{"formula": "bromine transfer from adsorbed SiBr3N(CH3)2 to the Si-terminated HfSi(210) surface (b < c < a setting) to form adsorbed SiBr2N(CH3)2", "xc": "rev-vdW-DF2", "remark": "the saddle is mainly another motion than the bond's breaking", "TS Si···Br distance (bond cleavage) [Å]": 2.26, "magnitude of the TS imaginary frequency with the slab atoms held fixed [cm^-1]": 41, "net adsorbate charge at the transition state from Bader analysis [e]": -0.26, "ZPVE correction to the forward barrier height [eV]": 0.02}